B<sub>2</sub>CS (space group I-42d) was studied in DFT-LDA, where its calculated direct gap E<sub>g</sub>,dir equals 1.182 eV.